DFT results

| compound | space group | functional | modulus of elasticity in shear [GPa] | Young's modulus E [GPa] | Poisson's ratio (μ) | mass per unit volume [g/cm3] | modulus of hydrostatic compression [GPa] | universal anisotropy index A^U |
|---|---|---|---|---|---|---|---|---|
| rhombohedral Sc3MgIr4 | R-3m | r2SCAN meta-GGA | 81.5 | 211 | 0.30 | 12 | 173 | 0.06 |